{"formula": "Bi₂WO₆", "sg": "Aea2", "xc": "HSE", "calculated band gap Eg [eV]": 3.14}